First-principles data

| crystal | symmetry | system | method | remark | result |
|---|---|---|---|---|---|
| AlSb (F-43m) with Si replacing 3.12% of the Al atoms (5.4×10²⁰ cm⁻³) | - | periodic impurity array (q = 0), undoped r2SCAN+rVV10 latt. params., w/o SOC | TASK on r2SCAN geometries | not checked against measurements | computed mean energy of the majority-spin impurity band in the gap (above the valence band edge) 1.79 eV; computed bottom of the majority-spin impurity band in the gap (above the valence band edge) 1.45 eV; computed top of the majority-spin impurity band in the gap (above the valence band edge) 1.90 eV; filling of the majority-spin impurity band in the gap 90 %; share on Si of the majority-spin impurity band in the gap 20 %; share on Si's neighbors of the majority-spin impurity band in the gap 48 % |
| orthorhombic Pmc2₁ MgZnO2 with Nb at 1.3×10²¹ cm⁻³ on 6.25% of Zn sites | - | non-SOC calculation, ordered alloy host at its undoped r2SCAN lattice constants, periodic neutral impurity array | TASK on r2SCAN geometries | the same calculation in HSE06 missed its lab check | computed change in the band gap on doping (between the host-like band edges) -0.045 eV |
| wurtzite AlN | P63mc | Si on Al's site next to a vacancy of N, charge +1, spin 1/2, about Cs symmetry, nucleus: N with 4 Al at 1.88 to 1.90 Å, 4.88 Å from the atom with the most spin, mean of 2 alike | r2SCAN on HSE06 geometries | - | quadrupole coupling eQVzz/h of ¹⁴N 0.13 MHz; net spin on the atom (in its Voronoi cell) 0.043 electrons |
| a-GaZnO (Ga:Zn = 2:1) | - | Zn atom (bonded to 4 O; 3.31 Å from the defect) at interstitial H (charge -1; as a hydroxyl; nearest metals Ga at 2.4 Å, Zn at 2.5 Å, Ga at 2.7 Å, Zn at 2.8 Å and Ga at 2.9 Å) | HSE06 on r2SCAN geometries | such values missed their lab check; a learned potential made the glass; metals trap two of the electrons; includes a lasting rearrangement of the glass | quadrupole coupling C_Q of ⁶⁷Zn 13.8 MHz |
| TiRu | Pm-3m | potassium diffusion via vacancies, Ru-site substitutional–vacancy pair, vacancy also on the Ru site | DFT-r2SCAN | this method missed its lab check | activation energy of diffusion at a fixed vacancy concentration 3.53 eV |
| Ni_P in free-standing monolayer phosphorene | - | - | DFT-HSE06 | a hybrid suits the metal reservoir poorly; not checked against measurements | formation energy when neutral (from fcc Ni and black P) 1.04 eV; formation energy when neutral (with P from the monolayer itself and the rest from the elements) 1.05 eV |
| amorphous Si3N4 with NH2 and NH surface densities of 4.3 and 4.3 nm⁻², respectively | - | C atom (in a molecule with no bond to the surface; bonded to N and 2 C) of intact adsorbed aniline, at a coverage of 0.86/nm² | HSE06 ΔSCF on r2SCAN+rVV10 geometries | not checked against measurements; one small patch, and a learned potential made the glass; the surface is metastable, as it has a lower form | core-level C 1s binding-energy shift (relative to C bonded to N and 2 C in gaseous aniline) -1.42 eV |
| diffusion of the Ti self-interstitial along the Σ5 (210)[001] symmetric tilt grain boundary in rock-salt TiN | - | - | DFT-r2SCAN | not checked against measurements | segregation energy from the same defect in bulk TiN (negative if bound) -8.26 eV |
| monolayer of GeTe isostructural with SnS | - | PE phase, fixed FE cell | HSE06 on r2SCAN+rVV10 geometries | not checked against measurements | energy relative to the polar form 121.49 meV per 4-atom cell |
| Zn4SeS3 | P-43m | substitutional vanadium impurity at the zinc site, chemically ordered alloy, elemental reservoirs (Δμi = 0 for all species) | rev-vdW-DF2 with HSE06 band edges | not checked against measurements | formation energy with Fermi level in mid gap 0.95 eV; most stable charge with Fermi level in mid gap 1 e |
| bare anatase TiO2(101) | - | ligand transfer O* + CF4 → O-CF3* + F*, which hands F to a top Ti atom (originally bonded to 5 O), 1.55 nm² cell | r2SCAN+rVV10 | - | length of the new F-Ti bond in the product 1.77 Å; length of the new C-O bond in the product 1.32 Å |
| polar Pca2₁ Hf0.5Zr0.5O2 with cation-site fractions of 3.12% Ca and 6.25% Ta | - | fully relaxed (zero stress), one Zr15Hf14Ta2CaO64 SQS realization, single ferroelectric domain, Voigt axes 1 ∥ long lattice vector and 3 ∥ P counted from fluorite | DFT-HSE06 | not checked against measurements | elastic constant C11 352 GPa; elastic constant C22 403 GPa; elastic constant C33 395 GPa; elastic constant C23 129 GPa; elastic constant C13 100 GPa; elastic constant C12 134 GPa |
| amorphous 1:1:4 indium-gallium-zinc oxide | - | Zn atom (neighbours O at 1.93, 1.95, 1.96 and 2.04 Å; nearest metal Zn at 2.82 Å; 4.26 Å from the defect) at an O vacancy (charge +1; the missing O was bonded to 4 Zn; nearest metals Zn at 1.8 Å, Zn at 2.1 Å, Zn at 3.1 Å, Zn at 3.2 Å and In at 3.4 Å) | HSE06 on r2SCAN geometries | not checked against measurements; a learned potential made the glass; it may ionize in a larger cell; the isotropic part lacks core polarization; this form is never the stable one in HSE06 | isotropic ⁶⁷Zn hyperfine coupling 7.6 MHz; principal ⁶⁷Zn hyperfine value (smallest in size) 7.2 MHz; principal ⁶⁷Zn hyperfine value (middle in size) 7.5 MHz; principal ⁶⁷Zn hyperfine value (largest in size) 8.2 MHz |
| m-zirconia | - | Nb_Zr–Sc_Zr complex, charge +1, spin 1/2, about C1 symmetry, nucleus: O with 3 Zr at 2.06 to 2.23 Å, 2.61 Å from the atom with the most spin | DFT-HSE06 | a lower, rearranged state exists | principal ¹⁷O hyperfine value (smallest in size) -2.26 MHz; principal ¹⁷O hyperfine value (middle in size) -2.81 MHz; principal ¹⁷O hyperfine value (largest in size) -44.0 MHz; core-polarization part of the isotropic ¹⁷O hyperfine coupling 11.7 MHz |
| amorphous 2:1:2 indium-gallium-zinc oxide | - | O atom (bonded to 2 In and 1 Ga; 2.63 Å from the defect) at interstitial H (charge +1; as a hydroxyl; nearest metals Zn at 2.5 Å, Zn at 2.6 Å, In at 2.8 Å, In at 2.8 Å and In at 3.2 Å) | LAK on r2SCAN geometries | such values missed their lab check; a learned potential made the glass; includes a lasting rearrangement of the glass | quadrupole coupling C_Q of ¹⁷O 5.47 MHz |
| dissociation of adsorbed CF3CHO into adsorbed CF3CO and H on Rh(100) | - | - | harmonic transition-state theory on optB88-vdW//rev-vdW-DF2 | the same calculation in rev-vdW-DF2 missed its lab check on barriers | log10 of the forward rate constant in s⁻¹ (200 °C) 12.4; log10 of the forward rate constant in s⁻¹ (300 °C) 12.5; log10 of the forward rate constant in s⁻¹ (400 °C) 12.6; log10 of the backward rate constant in s⁻¹ (300 °C, per site at unit coverages) 5.9; log10 of the reaction probability per collision from the gas (300 °C) 0.0 |